{"compound": "β-silicon carbide", "system": "V_Si, 3C polytype, charge -1, spin 3/2, about Td symmetry, nucleus: C with 3 Si at 1.83 Å, with the most spin, mean of 4 alike", "method": "DD-PBE0 on HSE06 geometries", "isotropic ¹³C hyperfine coupling constant [MHz]": 43.2, "b(¹³C) (where A∥ = a + 2b) [MHz]": 17.1, "Voronoi atomic spin population ρ [electrons]": 0.589}